Computed values

Calculations on rhombohedral ordered InP₀.₅Sb₀.₅ (R3̄m, rhombohedral) with PW91 yield a mean density of states in a window of roughly ±0.2 eV centred on E_F of 0.458 states/eV per atom, an average Fermi velocity of 8.131 10⁵ m/s, a directionally averaged bare plasma frequency of 6.538 eV, an in-plane Drude plasma frequency of 6.701 eV, an ω_p ∥ c of 6.198 eV and a product of resistivity and electron mean free path, averaged over directions of 11.28 10⁻¹⁶ Ω m².
With PBE, we obtain for cubic MoNb (Pm3̄m, cubic) a mean density of states in a window of roughly ±0.2 eV centred on E_F of 0.596 states/eV per atom, a G_H of 78.56 GPa, a polycrystalline Young's modulus (Hill) of 210.1 GPa, an elastic stiffness c11 of 370.8 GPa, an elastic stiffness c12 of 138.0 GPa and an elastic stiffness c44 of 60.10 GPa.
With r²SCAN+SOC, we obtain for RuPdSi2 (P4/mmm) a mean density of states in a window of roughly ±0.2 eV centred on E_F of 0.391 states/eV per atom, an average Fermi velocity of 5.522 10⁵ m/s, a G_H of 52.37 GPa, a polycrystalline Young's modulus (Hill) of 145.0 GPa, an elastic stiffness c11 of 326.1 GPa and an elastic stiffness c12 of 144.7 GPa.
Calculations on Pt2Si (I4/mmm) (at 5 GPa) with PBEsol yield a mean density of states in a window of roughly ±0.2 eV centred on E_F of 0.250 states/eV per atom, an average Fermi velocity of 10.43 10⁵ m/s, a G_H of 72.96 GPa, a polycrystalline Young's modulus (Hill) of 199.8 GPa, an elastic stiffness c11 of 344.3 GPa and an elastic stiffness c12 of 240.1 GPa.
With rev-vdW-DF2, we obtain for VTa2C3 (P-3m1) (on the lattice of ZrTa2C3) a mean density of states in a window of roughly ±0.2 eV centred on E_F of 0.503 states/eV per atom.
Calculations on tetragonal Sc₂BC₂ (I4/mmm, tetragonal) with r²SCAN+rVV10 yield a mean density of states in a window of roughly ±0.2 eV centred on E_F of 0.347 states/eV per atom.
With PBEsol, we obtain for cubic MgSiNi₃ (Pm3̄m, cubic) a mean density of states in a window of roughly ±0.2 eV centred on E_F of 0.573 states/eV per atom, an elastic stiffness c11 of 297.7 GPa, an elastic stiffness c12 of 23.95 GPa and an elastic stiffness c44 of -5.92 GPa.
Calculations on Mo (Im-3m) with PW91+SOC yield a mean density of states in a window of roughly ±0.2 eV centred on E_F of 0.625 states/eV per atom and an average Fermi velocity of 7.949 10⁵ m/s.
Calculations on tetragonal CuMo (P4/mmm, tetragonal) with WC yield a mean density of states in a window of roughly ±0.2 eV centred on E_F of 0.686 states/eV per atom, an average Fermi velocity of 5.778 10⁵ m/s, a directionally averaged bare plasma frequency of 7.632 eV, an in-plane Drude plasma frequency of 8.742 eV, an ω_p ∥ c of 4.679 eV and a product of resistivity and electron mean free path, averaged over directions of 5.943 10⁻¹⁶ Ω m².
With WC, we obtain for Hf (Fm-3m) a mean density of states in a window of roughly ±0.2 eV centred on E_F of 1.410 states/eV per atom, an average Fermi velocity of 4.895 10⁵ m/s, a directionally averaged bare plasma frequency of 6.718 eV and a product of resistivity and electron mean free path, averaged over directions of 5.804 10⁻¹⁶ Ω m².
With PBEsol, we obtain for B2 RuTi a mean density of states in a window of roughly ±0.2 eV centred on E_F of 0.253 states/eV per atom, an average Fermi velocity of 7.357 10⁵ m/s, a directionally averaged bare plasma frequency of 4.993 eV and a product of resistivity and electron mean free path, averaged over directions of 14.42 10⁻¹⁶ Ω m².
Calculations on VNbCB (R3m) with PW91 yield a mean density of states in a window of roughly ±0.2 eV centred on E_F of 0.473 states/eV per atom and an average Fermi velocity of 3.711 10⁵ m/s.
Calculations on beta-GaCo with r2SCAN yield a mean density of states in a window of roughly ±0.2 eV centred on E_F of 0.530 states/eV per atom, an average Fermi velocity of 2.774 10⁵ m/s, a G_H of 83.32 GPa, a polycrystalline Young's modulus (Hill) of 219.8 GPa, an elastic stiffness c11 of 263.3 GPa and an elastic stiffness c12 of 172.4 GPa.
Calculations on Re3Os (Pm-3n) with PBE yield a mean density of states in a window of roughly ±0.2 eV centred on E_F of 0.798 states/eV per atom.
Calculations on tetragonal Ga₂Ti (I4/mmm, tetragonal) with PBE yield a mean density of states in a window of roughly ±0.2 eV centred on E_F of 0.567 states/eV per atom and an average Fermi velocity of 4.428 10⁵ m/s.
Calculations on VTaC2 (P-6m2) with AM05 yield a mean density of states in a window of roughly ±0.2 eV centred on E_F of 0.546 states/eV per atom and an average Fermi velocity of 4.641 10⁵ m/s.
With PBE, we obtain for hcp rhenium a mean density of states in a window of roughly ±0.2 eV centred on E_F of 0.813 states/eV per atom.
With PBEsol, we obtain for epsilon-dititanium nitride (+0.8% uniaxial strain parallel to [110]) a mean density of states in a window of roughly ±0.2 eV centred on E_F of 0.478 states/eV per atom, a directionally averaged bare plasma frequency of 3.862 eV, a product of resistivity and electron mean free path, averaged over directions of 12.79 10⁻¹⁶ Ω m², a strain-induced change in total energy of 0.905 meV/atom and a σ (uniaxial, tension positive) of 2.996 GPa.
Calculations on cubic In₂Na (Fd3̄m, cubic) with revPBE+D3(BJ) yield a mean density of states in a window of roughly ±0.2 eV centred on E_F of 0.467 states/eV per atom.
With PBEsol, we obtain for C15 Mo₂Zr (Fd3̄m, cubic) ((001) plane strained biaxially by -1.2%) a mean density of states in a window of roughly ±0.2 eV centred on E_F of 0.542 states/eV per atom, a directionally averaged bare plasma frequency of 5.150 eV, an in-plane Drude plasma frequency of 5.097 eV, an ω_p ∥ c of 5.254 eV, a product of resistivity and electron mean free path, averaged over directions of 11.31 10⁻¹⁶ Ω m² and a (ρλ)_ab of 11.49 10⁻¹⁶ Ω m².
With r2SCAN, we obtain for AlB2-type niobium diboride (P6/mmm, hexagonal) (under an applied pressure of 2 GPa) a mean density of states in a window of roughly ±0.2 eV centred on E_F of 0.333 states/eV per atom, an average Fermi velocity of 8.494 10⁵ m/s, a directionally averaged bare plasma frequency of 8.669 eV, an in-plane Drude plasma frequency of 8.526 eV, an ω_p ∥ c of 8.949 eV and a product of resistivity and electron mean free path, averaged over directions of 6.013 10⁻¹⁶ Ω m².
Calculations on body-centered cubic tantalum ((001) plane strained biaxially by +1%) with PBEsol yield a mean density of states in a window of roughly ±0.2 eV centred on E_F of 1.322 states/eV per atom, an average Fermi velocity of 6.039 10⁵ m/s, a directionally averaged bare plasma frequency of 8.998 eV, an in-plane Drude plasma frequency of 8.911 eV, an ω_p ∥ c of 9.170 eV and a product of resistivity and electron mean free path, averaged over directions of 4.164 10⁻¹⁶ Ω m². When unstrained Ta (Im-3m) is measured, the plasma energy is 6.2 eV.
Calculations on trigonal PtTe₂ (platinum ditelluride) (P3̄m1, trigonal) with PBE yield a mean density of states in a window of roughly ±0.2 eV centred on E_F of 0.415 states/eV per atom and an average Fermi velocity of 5.350 10⁵ m/s.
Calculations on cubic AlInSi (F4̄3m, cubic) (in the LiAlSi lattice) with PBEsol yield a mean density of states in a window of roughly ±0.2 eV centred on E_F of 0.342 states/eV per atom and an average Fermi velocity of 9.241 10⁵ m/s.